1. C20H34N2NiO10 (P-1): r2SCAN+rVV10 E_f -0.4 eV/atom